trigonal ordered Ba<sub>0.5</sub>Sr<sub>0.5</sub>Ga<sub>2</sub>O<sub>4</sub> (P-31m)
functional: hybrid DFT (HSE06)
calculated band gap: 4.57 eV

6H-SiC (P63mc), at 5 GPa
functional: hybrid DFT (HSE06)
calculated band gap: 2.94 eV
measured: SiC (6H, P63mc) at ambient pressure: band gap 3.03 eV

triclinic YBrCl<sub>2</sub> (P1)
functional: HSE06+D3
calculated band gap: 5.54 eV

orthorhombic ZrSi<sub>2</sub>C<sub>3</sub> (Imm2)
functional: DFT (r2SCAN)
calculated band gap: 0.60 eV